Simulation summary

Crystal  Case  Theory  Work function Φ [eV]
SnTiSe4  nanosheet  LDA  5.8
InTaPCl  nanosheet  rSCAN  4.4